crystal; symmetry; method; result
Na3CuFe3O8; No. 166; hybrid DFT (HSE06); calculated direct band gap 0.98 eV
ordered Ba0.5Ca0.5O2; No. 2; hybrid DFT (HSE06); "calculated direct band gap 4.64 eV; calculated SOC-corrected band gap 4.64 eV"
C4H10N2O10Zn; C2/c; hybrid DFT (HSE06); "calculated direct band gap 5.48 eV; calculated SOC-corrected band gap 5.46 eV"
CuCoF6; No. 12; hybrid DFT (HSE06); calculated direct band gap 3.43 eV
BaSn2P2; R-3m; hybrid DFT (HSE06); "calculated direct band gap 0.19 eV; calculated SOC-corrected band gap 0.15 eV; calculated SOC-corrected minimum direct gap 0.15 eV"
Ta2CoIrGe2; No. 6; hybrid DFT (HSE06); "calculated direct band gap 1.70 eV; calculated SOC-corrected band gap 1.44 eV; calculated SOC-corrected minimum direct gap 1.58 eV"
C12H12O2S; No. 1; hybrid DFT (HSE06); "calculated direct band gap 3.40 eV; calculated SOC-corrected band gap 3.30 eV"
BiCuO3; No. 14; hybrid DFT (HSE06); "calculated direct band gap 2.14 eV; calculated SOC-corrected band gap 1.73 eV; calculated SOC-corrected minimum direct gap 2.09 eV"